methylated amorphous SiO2 with 2.8 × 10¹⁴ Si-CH3/cm² and 1.4 × 10¹⁴ OH/cm² (SiOCH model), reaction [CH3O3S]* + Ru(tmm)(CO)3 → [CH3O3S]Ru(tmm)(CO)2* + CO (Ru(tmm)(CO)3 = tricarbonyl(trimethylenemethane)ruthenium) at a full inhibitor layer of methanesulfonic acid (bound by MeSO3H + OH* → CH3SO3* + H2O; 0.7 per nm²), A = 1.45 nm², P = 10 Pa / transition-state theory on ωB97M-V//r2SCAN+rVV10 (remark: not checked against measurements; an unconfirmed saddle; one patch of a glass that a learned potential made; the slab may have a lower form; with estimated vibrations) / lg(k/s⁻¹) for the reaction starting from the adsorbed state, 250 °C: -4.1
amorphous Al2O3 surface with 7.2 OH groups per nm² after Ru(tmm)(CO)3 reacts with O-H* to form O-Ru(CO)3(tmm·H)*, reaction Ru(CO)3(tmm·H)* + H2 → RuH(CO)3* + tmm·H2, A = 1.11 nm², P = 10 Pa / transition-state theory on ωB97M-V//r2SCAN+rVV10 (remark: not checked against measurements; one patch of a glass that a learned potential made; the precursor's own reaction is doubtful; the slab has a lower form) / lg(k/s⁻¹) for the reaction starting from the adsorbed state, 250 °C: -4.0